First-principles data

NiCuAl3(11-20) slab (#160), 4.2 Å film | mBEEF | electron work function 4.6 eV